Simulation summary

With optB88-vdW//r2SCAN+rVV10, we obtain for the reaction [C4H12NSi]* + Mo(C6H6)2 → [C4H12NSi]Mo(C6H6)* + C6H6 at a full inhibitor layer of bis(dimethylamino)dimethylsilane (bound by SiMe2(NMe2)2 + H* → SiC4H12N* + C2H7N; 1.8 per nm²), less one molecule per cell, on amorphous Al2O3 film surface with an areal OH density of 7.2/nm² (1.11 nm² cell) (remark: not checked against measurements; a structure isn't fully relaxed; one patch of a glass that a learned potential made; the slab has a lower form) an energy of the separated products relative to the separated reactants of 1.44 eV.